Calculated properties

Q: What does DFT-r2SCAN give for InGa2BN4 (No. 156) (remark: doubtful: it includes the strain energy of another functional's geometry)?
A: The ΔEf is -0.27 eV per atom.

Q: What does WC give for B2 NiAl?
A: The density of states N(E) averaged over approximately EF ± 0.2 eV is 0.414 states/eV per atom and the average Fermi velocity is 6.994 10⁵ m/s.

Task: estimate the DFT-r2SCAN result for Al2InGaO6 (R3).
Answer: me* 0.31 m0

Task: estimate the DFT-r2SCAN result for CsCl-type MgPd (No. 221) (ε_[001] = +3%, uniaxial).
Answer: softest optical mode frequency at q = 0 (negative if unstable) 243.9 cm-1